{"compound": "AgAu2Al", "space_group": "P63/mmc, No. 194", "method": "HSE06", "density of states within about 0.2 eV of the Fermi level [states/eV per atom]": 0.282, "shear modulus (Hill average) [GPa]": 36.62, "Young's modulus (Hill average) [GPa]": 99.21, "elastic constant C11 [GPa]": 162.8, "elastic constant C12 [GPa]": 100.3, "elastic constant C13 [GPa]": 73.20}
{"compound": "Ti3VC2Sn2", "space_group": "P3m1", "method": "r2SCAN+D3(BJ)+SOC", "density of states within about 0.2 eV of the Fermi level [states/eV per atom]": 0.541}
{"compound": "Ru3Ir", "space_group": "P63/mmc, No. 194", "method": "MS2", "density of states within about 0.2 eV of the Fermi level [states/eV per atom]": 0.843}
{"compound": "CaPtP", "space_group": "P-6m2, No. 187", "method": "MS2", "density of states within about 0.2 eV of the Fermi level [states/eV per atom]": 0.398, "mean Fermi velocity [10⁵ m/s]": 6.832}
{"compound": "TiHf2Nb3C3", "space_group": "R3, No. 146", "method": "PBEsol", "density of states within about 0.2 eV of the Fermi level [states/eV per atom]": 0.974}
{"compound": "CaZrPd2", "space_group": "P4/mmm", "method": "r²SCAN", "remark": "doubtful", "density of states within about 0.2 eV of the Fermi level [states/eV per atom]": 0.610, "mean Fermi velocity [10⁵ m/s]": 4.630}
{"compound": "Ti4GaGe", "space_group": "P-6m2, No. 187", "method": "r²SCAN", "density of states within about 0.2 eV of the Fermi level [states/eV per atom]": 0.876}
{"compound": "Ti2VMoN2", "space_group": "Imm2, No. 44", "method": "r2SCAN+rVV10", "density of states within about 0.2 eV of the Fermi level [states/eV per atom]": 0.646}